r2SCAN on HSE06 geometries gives the Cr_Al defect in corundum (aluminum(III) oxide) (charge +1, spin 1, about C1 symmetry, nucleus: Al with 6 O at 1.85 to 1.96 Å, 3.26 Å from the atom with the most spin, mean of 2 alike) an e²qQ/h of ²⁷Al of -1.64 MHz and a spin-up minus spin-down electron count in the atom's Voronoi cell of 0.003 electrons. PBEsol predicts that the band of the Si-O stretch of OH bonded to Hf and Si (one mode per cell) at the reacting site after the step O-HfI3* + NH3 → O-HfI2(NH2)* + HI (earlier: HfI4 binds at O-H and loses I as HI) on (101)-oriented alpha-cristobalite SiO2 with 4.9 Q3 Si-OH surface sites per nm² (supercell cross-section 1.6 nm²) (remark: not checked against measurements; another conformer than in r2SCAN+rVV10; the product may have lower forms) has a surface-normal component of the infrared intensity per cell of 69 km/mol.